## BAl₂N₂As (space group I4̄m2, No. 119)
rev-vdW-DF2 results
density of states within about 0.2 eV of the Fermi level: 0.265 states/eV per atom

## TaTiO₄ (space group Cmmm, No. 65)
DFT-PBEsol results
density of states within about 0.2 eV of the Fermi level: 0.563 states/eV per atom
spin polarisation near the Fermi level: 35.47 %
largest spin moment on one atom: 0.395 μB

## MoCrB₈ (space group C2/m, No. 12)
DFT-r2SCAN results
density of states within about 0.2 eV of the Fermi level: 0.095 states/eV per atom

## Ru₂CeSi₂ (space group I4/mmm, No. 139), -1.5% biaxial strain in the (001) plane
DFT-PBE results
density of states within about 0.2 eV of the Fermi level: 1.081 states/eV per atom
energy relative to the unstrained cell: 7.487 meV/atom
mean in-plane stress, positive in tension: -4.333 GPa